Simulation summary

PBEsol gives orthorhombic Fe-Co-Ni compound Fe2CoNi3 (Cmmm) a bulk modulus of 221 GPa.
HSE06 predicts that cubic calcium magnesium ruthenium hydride CaMgRuH6 (F-43m) has a calculated width of the largest electronic gap close to E_F of 4.168 eV and a calculated electronic gap between occupied and empty levels of 4.168 eV.
SCAN+rVV10 predicts that orthorhombic CdCu2GeS2Se2 (Fmm2) has a conduction-band effective mass of 0.08 m_0.
vdW-DF2 gives a (10-10) slab of hexagonal nickel zinc germanide Ni6Zn2Ge (P-62m) (slab thickness = 5.9 Å) a calculated band gap of 0.00 eV.
HSE06 gives a (010) slab of monoclinic AsCsH2 (Cm) (slab thickness = 5.9 Å) a calculated band gap of 2.49 eV.
PBEsol gives rhombohedral magnesium cadmium mercury telluride MgCd2HgTe4 (R3m) a C13 of 27.14 GPa, a C33 of 64.14 GPa, a C44 of 11.55 GPa, a VRH Poisson's ratio of 0.349, a longitudinal sound velocity v_l (polycrystalline) of 3.147 km/s and an aggregate shear-wave velocity V_S of 1.515 km/s.
HSEsol predicts that a (11-20) slab of trigonal Br6MgRbSb (P312) (slab thickness = 3.5 Å) (remark: doubtful: the cell's symmetry or starting geometry may have kept it from a lower structure) has a calculated direct gap E_g,dir of 2.841 eV.
r2SCAN+rVV10 predicts that a (100) slab of tetragonal NNiSiY (P4/nmm) (slab thickness = 9.0 Å) has a work function of 3.69 eV.
LDA gives a neutral vacant Pd site (VPd) (next to 4 Mg and 8 Pd) in tetragonal Mg-Nb-Pd compound MgNbPd6 (P4/mmm) (32-atom supercell, elemental reference states) (remark: doubtful: it includes the strain energy of another functional's geometry) a defect formation energy of 1.97 eV.
HSE06 predicts that Hf substituting for Sc in ScFe4Ga (F-43m) (1 in 4) (remark: doubtful: it includes the strain energy of another functional's geometry) has a ΔE_sub of 0.18 eV.
r²SCAN gives a neutral Ag antisite on the Sc site (AgSc) in monoclinic scandium silver tin sulfide Sc2Ag2SnS6 (C2/m) (33-atom supercell, elemental reference states) a defect formation energy of 6.07 eV.
PBEsol gives SrCaGeO4 (Cmcm) (remark: doubtful: it relaxed to a cell whose proportions differ from the given one's by over 8%) a hole effective mass (harmonic mean over directions) of 1.261 m_0 and an excess enthalpy over a mechanical mixture of I4/mmm Ca2GeO4 and I4/mmm Sr2GeO4 of 13.40 meV/atom.
PBEsol predicts that ThCuPO (P4/nmm) has a ΔH_f of -2.07 eV/atom.
MACE-MPA-0 (machine-learned potential) gives a neutral Zn antisite on the Nb site (ZnNb) in tetragonal Nb-Pd-Zn compound Nb2Pd9Zn (P4/mmm) (24-atom supercell, elemental reference states) a defect formation energy of -0.19 eV.
HSE06 predicts that a (110) slab of half-Heusler HfRuSb (slab thickness = 8.8 Å) has a calculated band gap of 0.00 eV.
r²SCAN gives Pd substituting for Mg in wolframite-type MgMoO4 (P2/c) (1 in 4) a ΔE_sub of 6.12 eV.
AM05 predicts that a neutral Ga antisite on the Al site (GaAl) (site 2 of 2) in tetragonal gallium aluminum arsenide GaAl3As4 (I-42m) (32-atom supercell, elemental reference states) (remark: doubtful: it includes the strain energy of another functional's geometry) has a defect formation energy of 0.15 eV.
PBEsol gives monoclinic Co-Pd-Pt-Ni compound Co8PdPtNi4 (Pm) a calculated band gap of 0.00 eV.
PET-OMat-S (machine-learned potential) gives Al on the B site (AlB) (next to 2 N) in tetragonal AsB5N2P2 (I-4m2) (1-in-25 replacement) a ΔE_sub of -0.51 eV.
PBEsol+DMFT gives a (110) slab of tetragonal CN4VZr4 (I4mm) (slab thickness = 6.8 Å) a maximum dynamically screened moment of a d shell in the paramagnetic state of 1.494 μ_B and a largest instantaneous d-electron local moment of 2.193 μ_B.
r2SCAN0 gives Zr on the vanadium site (Zr_V) (site 1 of 3) in monoclinic vanadium sulfide V5S8 (C2/m) (1-in-10 replacement) a calculated width of the largest electronic gap close to E_F of 0.828 eV, a calculated electronic gap between occupied and empty levels of 0.828 eV, a net spin magnetisation per cell of 17 μ_B and a largest atomic spin magnetic moment of 2.086 μ_B.
HISS gives a (001) slab of monoclinic yttrium copper silicide Y3Cu4Si2 (C2/m) (slab thickness = 7.7 Å) a work function of 3.46 eV.
PBEsol predicts that orthorhombic Ca3Ga3HfIr3Ti2 (Imm2) (remark: doubtful) has a static dielectric constant of 40.7.
r2SCAN+rVV10 gives a (001) slab of tetragonal Fe-Pd-Ni compound Fe4Pd4Ni (I4/mmm) (slab thickness = 5.4 Å) an electronic density of states near the Fermi level (within about 0.2 eV) of 0.946 states/eV per atom, a spin polarisation near the Fermi level of -70.76 % and a largest atomic spin magnetic moment of 3.268 μ_B.